{"formula": "monoclinic Ti2TaAu2B4 (titanium tantalum gold boride)", "sg": "P21/m", "xc": "r²SCAN", "incompressibility [GPa]": 206}
{"formula": "monoclinic La2AlIrO6 (lanthanum aluminum iridium oxide)", "sg": "P21/c", "xc": "r²SCAN", "incompressibility [GPa]": 196}
{"formula": "TiAl12", "sg": "I4/m", "xc": "r²SCAN", "incompressibility [GPa]": 99}
{"formula": "tetragonal Y2W5O2 (yttrium tungsten oxide)", "sg": "I4/mmm", "xc": "r2SCAN+rVV10", "incompressibility [GPa]": 232}
{"formula": "monoclinic Sc2TaS6 (scandium tantalum sulfide)", "sg": "C2/m", "xc": "r2SCAN+D4", "incompressibility [GPa]": 66}
{"formula": "rhombohedral Zn11Fe6Sn6O32 (zinc iron tin oxide)", "sg": "R32", "xc": "r2SCAN+U", "incompressibility [GPa]": 158}
{"formula": "rhombohedral Ni4Al3Si2 (nickel aluminum silicide)", "sg": "R-3m", "xc": "r²SCAN", "incompressibility [GPa]": 162}
{"formula": "orthorhombic intermetallic Y5RhSn4", "sg": "Cmcm", "xc": "r²SCAN", "incompressibility [GPa]": 71}
{"formula": "ZrGa2", "sg": "I41/amd", "xc": "r²SCAN", "incompressibility [GPa]": 108}
{"formula": "orthorhombic TiVO4 (titanium vanadium oxide)", "sg": "Pca21", "xc": "r²SCAN", "incompressibility [GPa]": 175}
{"formula": "monoclinic Y2AlCrO6 (yttrium aluminum chromium oxide)", "sg": "P21/c", "xc": "r2SCAN+U", "incompressibility [GPa]": 209}
{"formula": "NaPdSn", "sg": "Pnma", "xc": "r²SCAN", "incompressibility [GPa]": 60}
{"formula": "KSc8Ta4C8Cl8", "sg": "R-3m", "xc": "r²SCAN", "incompressibility [GPa]": 57}
{"formula": "orthorhombic Ir3Si4 (iridium silicide)", "sg": "Pnma", "xc": "r²SCAN", "incompressibility [GPa]": 217}
{"formula": "monoclinic PdAl2Se3 (palladium aluminum selenide)", "sg": "Cc", "xc": "r²SCAN", "incompressibility [GPa]": 44}
{"formula": "PdSnTe", "sg": "P213", "xc": "r²SCAN", "incompressibility [GPa]": 86}
{"formula": "cubic intermetallic KPt63", "sg": "Fm-3m", "xc": "r²SCAN", "incompressibility [GPa]": 249}
{"formula": "tetragonal Sc2CuSi2 (scandium copper silicide)", "sg": "P4/mbm", "xc": "r²SCAN", "incompressibility [GPa]": 109}
{"formula": "orthorhombic AgGa2O3(OH)", "sg": "Pmn21", "xc": "r²SCAN", "incompressibility [GPa]": 137}
{"formula": "tetragonal Mg2RhAgSb2 (magnesium rhodium silver antimonide)", "sg": "I-42d", "xc": "r2SCAN+rVV10", "incompressibility [GPa]": 85}
{"formula": "trigonal V3GaSi5 (vanadium gallium silicide)", "sg": "P3121", "xc": "r²SCAN", "incompressibility [GPa]": 179}
{"formula": "triclinic Rb8Al8O15(O2)", "sg": "P1", "xc": "r²SCAN", "incompressibility [GPa]": 63}
{"formula": "Ba2Ti3NbAs4O2", "sg": "Cmmm", "xc": "r²SCAN", "incompressibility [GPa]": 79}
{"formula": "Ni8Cu3ZnGa2Ge5", "sg": "P1", "xc": "r²SCAN", "incompressibility [GPa]": 154}